Simulation summary

We ran r2SCAN, from the optical spectrum on Na₇Pd₃As₂ in P3̄m1, No. 164 and found that its free-carrier plasma energy is 3.09 eV.
We ran r2SCAN, from the optical spectrum on YRuAsO in P4/nmm, No. 129 (wavelength: 633, thickness: 10) and found that its free-carrier plasma energy is 2.81 eV.
We ran r2SCAN, from the optical spectrum on β-pyrochlore CsW₂O₆ and found that its free-carrier plasma energy is 1.02 eV.
When CuGaAl in F4̄3m, No. 216 is calculated with r2SCAN, from the optical spectrum, the free-carrier plasma energy is 8.41 eV.
We ran r2SCAN+rVV10, from the optical spectrum on ZrICl in P2/m, No. 10 and found that its free-carrier plasma energy is 2.71 eV.
When Pt9Si in Cmmm is calculated with r2SCAN, from the optical spectrum, the free-carrier plasma energy is 5.88 eV.
When SrRu₂P₂ in I4/mmm, No. 139 (wavelength: 633, thickness: 10) is calculated with r2SCAN, from the optical spectrum, the free-carrier plasma energy is 3.80 eV.
We ran r2SCAN+rVV10, from the optical spectrum on In₄Sn in P3̄m1, No. 164 and found that its free-carrier plasma energy is 8.95 eV.
When ThMo₂SiC in Cmcm, No. 63 is calculated with r2SCAN, from the optical spectrum, the free-carrier plasma energy is 2.84 eV.
We ran r2SCAN+rVV10, from the optical spectrum on CaY₂Te₃ in Immm, No. 71 and found that its free-carrier plasma energy is 4.41 eV.
When CaGaSn in Pnma, No. 62 is calculated with r2SCAN, from the optical spectrum, the free-carrier plasma energy is 3.72 eV.
When LiMg₄Sn₂ in P4/mmm, No. 123 (wavelength: 250, thickness: 10) is calculated with PBEsol, from the optical spectrum, the free-carrier plasma energy is 4.79 eV.
When LiHgI in Cmcm, No. 63 is calculated with r2SCAN+rVV10, from the optical spectrum, the free-carrier plasma energy is 2.55 eV.
We ran r2SCAN+rVV10, from the optical spectrum on GeNb3S6 in P63/mcm and found that its free-carrier plasma energy is 2.39 eV.
When RhSb in Pnma, No. 62 is calculated with r2SCAN+rVV10, from the optical spectrum, the free-carrier plasma energy is 3.62 eV.
When Ta₂W₅Ru in P4/mmm, No. 123 (wavelength: 633, thickness: 10) is calculated with PBE, from the optical spectrum, the free-carrier plasma energy is 4.50 eV.
We ran r2SCAN, from the optical spectrum on ThNiSi in I4₁md, No. 109 and found that its free-carrier plasma energy is 2.98 eV.
We ran r2SCAN, from the optical spectrum on KIr₂Ge₂ in I4/mmm, No. 139 (wavelength: 633, thickness: 10) and found that its free-carrier plasma energy is 4.03 eV.
We ran r2SCAN, from the optical spectrum on AcBiSe in I4/mmm, No. 139 and found that its free-carrier plasma energy is 4.33 eV.
We ran r2SCAN+rVV10, from the optical spectrum on Ba3Ca2Au2Te2 in R-3m and found that its free-carrier plasma energy is 1.51 eV.
We ran r2SCAN, from the optical spectrum on KTa₃S₆ in P6̄2m, No. 189 and found that its free-carrier plasma energy is 2.53 eV.
When BaHg₂CdZn in P4/nmm, No. 129 is calculated with r2SCAN, from the optical spectrum, the free-carrier plasma energy is 4.85 eV.
We ran r2SCAN, from the optical spectrum on PtZnSi in Pnma, No. 62 and found that its free-carrier plasma energy is 5.00 eV.
When SrGa in Pm-3m (wavelength: 633, thickness: 10) is calculated with r2SCAN, from the optical spectrum, the free-carrier plasma energy is 5.79 eV.